Computed values

Ga2GeSe (I-42d, #122), temperature: 300, doping: 20 by DFT-r2SCAN → complexity factor Nv*K* at an electron doping level of 10²⁰ cm⁻³ and T = 300 K 5.8, n-type power factor anisotropy at room temperature (best-axis peak over worst-axis value at the same doping) 1.0, Fermi surface complexity factor at room temperature for a hole concentration of 10²⁰ cm⁻³ 3.3, peak σS² along the most favourable axis relative to σS² along the least favourable axis at equal p-type doping (300 K) 1.1